* Ga<sub>8</sub>As<sub>7</sub>N (F-43m): HSE06 ρ 5.36 g/cm^3, formation energy with respect to competing phases 141 meV atom⁻¹
* MoSi2-type TaNi<sub>2</sub>: r2SCAN ρ 12.80 g/cm^3, formation energy with respect to competing phases 4 meV atom⁻¹, cohesive energy E<sub>c</sub> 6.07 eV per atom, total density of states (TDOS) at E<sub>F</sub> 0.39 per eV per atom
* Ni<sub>2</sub>VGa (Fm-3m): r2SCAN ρ 8.36 g/cm^3, formation energy with respect to competing phases 16 meV atom⁻¹, cohesive energy E<sub>c</sub> 4.49 eV per atom, total density of states (TDOS) at E<sub>F</sub> 0.71 per eV per atom
* Ag<sub>8</sub>Zn<sub>4</sub>MnSc<sub>3</sub>F<sub>28</sub> (Pm): r2SCAN ρ 5.06 g/cm^3, formation energy with respect to competing phases 15 meV atom⁻¹, cohesive energy E<sub>c</sub> 4.11 eV per atom
* Te<sub>2</sub>SeO<sub>7</sub> (Pmn2<sub>1</sub>): r2SCAN+rVV10 ρ 4.92 g/cm^3, formation energy with respect to competing phases 37 meV atom⁻¹, cohesive energy E<sub>c</sub> 3.70 eV per atom [measured: density 4.82 g/cm³ (directly measured density, not X-ray)]
* La<sub>3</sub>Mg<sub>2</sub>Pd<sub>3</sub>In (Amm2): r2SCAN ρ 6.87 g/cm^3, formation energy with respect to competing phases 1 meV atom⁻¹, cohesive energy E<sub>c</sub> 4.06 eV per atom, total density of states (TDOS) at E<sub>F</sub> 0.67 per eV per atom
* Y12Ni6In (Im-3): r2SCAN+rVV10 ρ 5.60 g/cm^3, formation energy with respect to competing phases -6 meV atom⁻¹, cohesive energy E<sub>c</sub> 4.77 eV per atom, total density of states (TDOS) at E<sub>F</sub> 0.88 per eV per atom
* phenacite-type Ge<sub>3</sub>N<sub>4</sub>: r2SCAN ρ 5.27 g/cm^3, cohesive energy E<sub>c</sub> 4.56 eV per atom [measured: Ge3N4 (rhombohedral, R-3): density 5.25 g/cm³ (pycnometry)]
* HfGeO4 (I41/amd), no spin: r2SCAN ρ 7.51 g/cm^3, cohesive energy E<sub>c</sub> 6.40 eV per atom
* CuInSnS<sub>4</sub> (P4<sub>3</sub>22): r2SCAN+rVV10 ρ 4.91 g/cm^3, formation energy with respect to competing phases -29 meV atom⁻¹, cohesive energy E<sub>c</sub> 3.84 eV per atom [measured: CuInSnS4 (cubic, Fd-3m): density 4.906 g/cm³ (calculated from X-ray cell)]
* ullmannite-type BiIrSe: r2SCAN ρ 12.49 g/cm^3, formation energy with respect to competing phases -73 meV atom⁻¹, cohesive energy E<sub>c</sub> 4.30 eV per atom [measured: density 12.82 g/cm³ (pyrite type, 298 K, ordered, X-ray density)]
* SrAg<sub>2</sub>SnS<sub>4</sub> (I222): r2SCAN+rVV10 ρ 4.87 g/cm^3, formation energy with respect to competing phases 2 meV atom⁻¹, cohesive energy E<sub>c</sub> 3.88 eV per atom